compound & symmetry & system & theory & remark & result \\
\hline
Ba2Mg2ScBi4 & C2/m & - & r²SCAN & - & unit-cell edge length a 16.82 Å; b-axis lattice constant 4.796 Å; c 7.811 Å; ρ 6.716 g cm⁻³; average nearest-neighbor distance 3.042 Å; β angle of the conventional unit cell 109.1 degrees \\
t-sodium thioantimonate & - & neutral vacant Sb site, calculated in a cell of 32 atoms & HSE06 & - & average displacement of first-nearest-neighbor atoms away from the defect site -0.741 Å; maximum host-atom displacement Δr_max 0.869 Å \\
(010) Fr2N2Br surface & C2/m & 7.4 Å thick layer & r²SCAN & - & density of electronic states g(E) within roughly 0.2 eV on either side of the Fermi level 0.552 states/eV per atom \\
chalcopyrite silver indium selenide & - & substitutional Tl impurity at the In site, 1 in every 8 substituted & PET-OMat-S (machine-learned potential) & - & substitutional energy 0.9 eV \\
(001) Pd3Au8 surface & C2/m & 9.9 Å thick layer & HSE06 & - & density of electronic states g(E) within roughly 0.2 eV on either side of the Fermi level 0.237 states/eV per atom \\
(100) Ti6IrCo surface & I4/mmm & 4.3 Å thick layer & PBEsol+DMFT & - & computed E_gap 0.0 eV \\
(010) Ba6NO3F2 surface & C2/m & 5.9 Å thick layer & vdW-DF3-opt2 & - & computed E_gap 0.0 eV \\
zinc-blende indium antimonide & F-43m & substitutional N impurity at the Sb site, 1 in every 16 substituted & vdW-DF3-opt1 & - & substitutional energy 1.2 eV \\
(010) Zr3MoRu2Si3 surface & Amm2 & 5.9 Å thick layer & PBEsol & - & workfunction 4.0 eV \\
CuTiGe & Pnma & - & PBEsol & - & density of electronic states g(E) within roughly 0.4 eV on either side of the Fermi level 0.625 states/eV per atom \\
(10-10) TiMoC2 surface & R-3m & 3.5 Å thick layer & PBEsol & - & surface formation energy 3.0 J m-2 \\
CsCl-type PdAl & - & substitutional Li impurity at the Al site, 1 in every 16 substituted & PET-OMat-S (machine-learned potential) & - & substitutional energy 0.0 eV \\
Ti3Ge2 & P4/mbm & - & MS0 & doubtful: it includes the strain energy of another functional's geometry & formation energy from the elements -0.7 eV atom⁻¹ \\
LaBi2Sb2 & Cmcm & (100) surface, 6.7 Å film & r²SCAN & - & density of electronic states g(E) within roughly 0.2 eV on either side of the Fermi level 0.354 states/eV per atom \\
SnGeS3 & P21/c & freestanding sheet, 2L & r²SCAN+rVV10 & - & harmonic mean of the directional hole effective masses 0.743 m₀ \\
RhCo2Ni3Al6 & Amm2 & - & r²SCAN & - & unit-cell edge length a 2.860 Å; b-axis lattice constant 5.684 Å; c 17.51 Å \\
Na2LaSbTe4 & P2/m & - & PBEsol & doubtful & effective mass of electrons 0.23 m₀ \\
TiAgCu4 & F-43m & neutral Ag-on-Cu antisite, 24-atom host supercell, chemical potentials taken from the elemental phases & LDA & doubtful: it includes the strain energy of another functional's geometry & energy of formation 0.5 eV \\
(10-10) Os2B3 surface & P63/mmc & 5.1 Å thick layer & PBEsol & - & surface formation energy 2.9 J m-2 \\
Y3Sc4N7 & R-3m & neutral vacant Y site (site 2 of 2), 42-atom host supercell, chemical potentials taken from the elemental phases & r²SCAN & - & energy of formation 9.2 eV \\
CoPt3Ni4 & P4/mmm & substitutional Mn impurity at the Pt site (site 2 of 2), with 8.33% manganese & r²SCAN+rVV10 & - & density of electronic states g(E) within roughly 0.4 eV on either side of the Fermi level 0.916 states/eV per atom; spin polarisation of the electronic states near the Fermi level -60.51 %; highest spin moment of any atom 3.983 Bohr magnetons \\
(10-10) CoIn6Bi2 surface & P-62m & 13.8 Å thick layer & PBEsol & - & surface formation energy 0.4 J m-2 \\
KIBr6 & C2/m & neutral Br-on-I antisite, 40-atom host supercell, chemical potentials taken from the elemental phases & optPBE-vdW & doubtful: it includes the strain energy of another functional's geometry & energy of formation 0.4 eV \\
Sc3AsTe3 & P21/m & neutral vacant As site, 28-atom host supercell, chemical potentials taken from the elemental phases & r²SCAN & - & energy of formation 4.0 eV \\
(110) Pd2ZnIn surface & Fm-3m & 11.1 Å thick layer & r²SCAN-L & - & workfunction 4.5 eV \\
(11-20) Ca2Cu2PAs surface & P-6m2 & 6.1 Å thick layer & r²SCAN & - & average nearest-neighbor distance 2.479 Å; film thickness t from the outermost nuclear positions 4.464 Å; shortest interatomic contact 2.238 Å \\
CdHg2Te3 & Pmm2 & neutral Hg vacancy (site 3 of 3), 24-atom cell, from the pure elements & PBEsol & doubtful & energy of formation 1.7 eV \\
Sr2TeBr2 & P-3m1 & substitutional Se impurity at the Br site, 1 in every 12 substituted & rev-vdW-DF2 & - & M_tot per cell 1 Bohr magnetons; highest spin moment of any atom 0.355 Bohr magnetons \\
Fe3Al2 & Fdd2 & (010) surface, 12.3 Å film & HSE06 & doubtful: the cells may differ in a second way, such as a distortion that only some of them made, so their differences needn't come from the stated change & density of electronic states g(E) within roughly 0.2 eV on either side of the Fermi level 0.277 states/eV per atom; spin polarisation of the electronic states near the Fermi level -20.47 %; highest spin moment of any atom 2.916 Bohr magnetons \\
α-germanium nitride & - & substitutional vanadium impurity at the Ge site (site 2 of 2), 1 in every 12 substituted & B3PW91 & doubtful & computed largest energy gap near the Fermi level 2.456 eV \\
H2CuSeO5 & P-1 & neutral vacant H site (site 2 of 2), calculated in a cell of 36 atoms & HSE06 & doubtful & computed largest energy gap near the Fermi level 1.716 eV \\
(010) Pt2B surface & Pnnm & 5.6 Å thick layer & r²SCAN & - & workfunction 5.1 eV \\